mBJ run on CrN2 (P63/mmc) finished: theoretical minimum direct gap minus fundamental gap with the modified Becke–Johnson potential = 0.00 eV
mBJ run on Al3Ca3SbSi2O14 (P321) finished: theoretical minimum direct gap minus fundamental gap with the modified Becke–Johnson potential = 0.14 eV
mBJ run on HfCaN2 (R-3m) finished: theoretical minimum direct gap minus fundamental gap with the modified Becke–Johnson potential = 0.71 eV